Compound; Space group; Case; Theory; Refractive index n at 1064 nm (below the direct band gap); Δn at 1064 nm (for hν < direct Eg)
HgZnAs4; Pc; gap: own, wavelength: 1064, thickness: 500; r2SCAN with independent particles and HSEsol's gap, at 1064 nm; 3.67; 0.095